Task: estimate the r2SCAN with HSE06 band edges result for N_{i} in Ga27As26N in #1 (in the growth that favours it most).
Answer: defect formation enthalpy with the Fermi energy at midgap 2.81 eV

Task: estimate the r2SCAN+rVV10 with HSE06 band edges result for Co_{In} in ZB indium(III) phosphide (in the growth that favours it most) (remark: further charges may be stable).
Answer: defect formation enthalpy with the Fermi energy at midgap 1.72 eV

Q: What does r2SCAN with HSE06 band edges give for Pr_{La} in SrLa2O4 in #227 (in the growth that favours it most)?
A: The defect formation enthalpy with the Fermi energy at midgap is -0.05 eV.

Task: estimate the r2SCAN with HSE06 band edges result for v_{O} in monoclinic hafnia (site 4e at 0.43 0.17 0.66, in the growth that favours it most) (remark: further charges may be stable).
Answer: defect formation enthalpy with the Fermi energy at midgap -0.72 eV

Task: estimate the r2SCAN with HSE06 band edges result for v_{Y} in Rb2TbYO4 in #164 (in the growth that favours it most).
Answer: defect formation enthalpy with the Fermi energy at midgap 2.15 eV

Q: What does r2SCAN with HSE06 band edges give for O_{i} in kyanite (Al2SiO5) (in the growth that favours it most)?
A: The defect formation enthalpy with the Fermi energy at midgap is 4.09 eV.

Q: What does r2SCAN+rVV10 with HSE06 band edges give for F_{Se} in RbBSe3 in #14 (site 4e at 0.04 0.69 0.86, in the growth that favours it most)?
A: The defect formation enthalpy with the Fermi energy at midgap is 1.23 eV.

Task: estimate the r2SCAN with HSE06 band edges result for N_{O} in LaY3O6 in #5 (site 4c at 0.16 0.41 0.02, in the growth that favours it most).
Answer: defect formation enthalpy with the Fermi energy at midgap 1.70 eV

Q: What does r2SCAN with HSE06 band edges give for P_{Si} in beta-strontium orthosilicate in #14 (in the growth that favours it most) (remark: further charges may be stable)?
A: The defect formation enthalpy with the Fermi energy at midgap is -0.74 eV.

Q: What does r2SCAN with HSE06 band edges give for interstitial H in delafossite YCuO2 in R-3m (in the growth that favours it most)?
A: The defect formation enthalpy with the Fermi energy at midgap is 1.74 eV.

Q: What does r2SCAN with HSE06 band edges give for Mo_{Mg} in double perovskite strontium magnesium molybdate in #87 (in the growth that favours it most) (remark: further charges may be stable)?
A: The defect formation enthalpy with the Fermi energy at midgap is -5.60 eV.

Q: What does r2SCAN+rVV10 with HSE06 band edges give for v_{Cd} in Cd2ZnTe3 in #9 (site 4a at 0 0.08 0, in the growth that favours it most) (remark: further charges may be stable)?
A: The defect formation enthalpy with the Fermi energy at midgap is 0.89 eV.

Q: What does r2SCAN with HSE06 band edges give for Ga_{Cd} in CdGaON in #29 (in equilibrium with the phases into which the crystal would decompose)?
A: The defect formation enthalpy with the Fermi energy at midgap is -0.88 eV.

Q: What does r2SCAN with HSE06 band edges give for Al_{Hf} in RbLiHfS3 in #63 (in the growth that favours it most)?
A: The defect formation enthalpy with the Fermi energy at midgap is 1.39 eV.

Task: estimate the r2SCAN with HSE06 band edges result for S_{N} in calcium cyanamide (CaCN2) in #166 (in the growth that favours it most).
Answer: defect formation enthalpy with the Fermi energy at midgap 4.21 eV

Q: What does r2SCAN+rVV10 with HSE06 band edges give for N on Se's site in CsYCdSe3 in Cmcm (site 4c at 0 0.94 0.25, in the growth that favours it most) (remark: further charges may be stable)?
A: The defect formation enthalpy with the Fermi energy at midgap is 1.87 eV.

Task: estimate the r2SCAN with HSE06 band edges result for Li on Zn's site in Zn3WN4 in Pmn21 (site 2a at 0 0.17 0, in equilibrium with the phases into which the crystal would decompose).
Answer: defect formation enthalpy with the Fermi energy at midgap 1.18 eV

Task: estimate the r2SCAN+rVV10 with HSE06 band edges result for K_{Ba} in Ba2CaAl2As4 in #12 (in the growth that favours it most).
Answer: defect formation enthalpy with the Fermi energy at midgap -0.06 eV

Task: estimate the r2SCAN with HSE06 band edges result for Cl_{O} in scheelite-type zirconium orthosilicate (in the growth that favours it most) (remark: further charges may be stable).
Answer: defect formation enthalpy with the Fermi energy at midgap 1.70 eV

Task: estimate the r2SCAN+rVV10 with HSE06 band edges result for H_{i} in GaAlTe3 in #9 (in the growth that favours it most).
Answer: defect formation enthalpy with the Fermi energy at midgap 1.43 eV

Q: What does r2SCAN+rVV10 with HSE06 band edges give for Zr_{i} in ordered ZrSe0.5S1.5 in #12 (in the growth that favours it most) (remark: further charges may be stable)?
A: The defect formation enthalpy with the Fermi energy at midgap is -1.41 eV.

Q: What does r2SCAN+rVV10 with HSE06 band edges give for Al_{i} in CuAu-ordered In0.5Al0.5As (in the growth that favours it most) (remark: further charges may be stable)?
A: The defect formation enthalpy with the Fermi energy at midgap is 3.00 eV.

Q: What does r2SCAN with HSE06 band edges give for Cl_{O} in SrSc2(SeO3)4 in #2 (site 2i at 0.15 0.65 0.9, in the growth that favours it most)?
A: The defect formation enthalpy with the Fermi energy at midgap is 1.99 eV.

Q: What does r2SCAN with HSE06 band edges give for v_{Ca} in cotunnite-type calcium hydride (in the growth that favours it most)?
A: The defect formation enthalpy with the Fermi energy at midgap is 3.65 eV.

Q: What does r2SCAN with HSE06 band edges give for Ho_{Cd} in K2CdO2 in #60 (in the growth that favours it most)?
A: The defect formation enthalpy with the Fermi energy at midgap is 0.37 eV.

Task: estimate the r2SCAN with HSE06 band edges result for S vacancy in stannite Cu2CdSnS4 in I-42m (in the growth that favours it most) (remark: further charges may be stable).
Answer: defect formation enthalpy with the Fermi energy at midgap 0.90 eV

Task: estimate the r2SCAN with HSE06 band edges result for Br_{Se} in scandium(III) selenide (Sc2Se3) in #12 (site 4i at 0.26 0 0.75, in the growth that favours it most).
Answer: defect formation enthalpy with the Fermi energy at midgap -0.34 eV

Task: estimate the r2SCAN with HSE06 band edges result for In_{Ga} in Ba2InGaO5 in #74 (in the growth that favours it most).
Answer: defect formation enthalpy with the Fermi energy at midgap 0.51 eV

Q: What does r2SCAN with HSE06 band edges give for Si on B's site in AgBS2 in R3c (in the growth that favours it most)?
A: The defect formation enthalpy with the Fermi energy at midgap is 1.38 eV.

Task: estimate the r2SCAN with HSE06 band edges result for N_{In} in ordered In0.75Al0.25N in #8 (site 2a at 0 0 0, in equilibrium with the phases into which the crystal would decompose) (remark: further charges may be stable).
Answer: defect formation enthalpy with the Fermi energy at midgap 4.81 eV

Task: estimate the r2SCAN with HSE06 band edges result for Zn on S's site in AgZnPS4 in Pna21 (site 4a at 0.11 0.75 0.33, in the growth that favours it most).
Answer: defect formation enthalpy with the Fermi energy at midgap 3.25 eV

Task: estimate the r2SCAN with HSE06 band edges result for Cl_{O} in K2Ge(IO3)6 in #148 (site 18f at 0.05 0.57 0.36, in equilibrium with the phases into which the crystal would decompose) (remark: further charges may be stable).
Answer: defect formation enthalpy with the Fermi energy at midgap 2.55 eV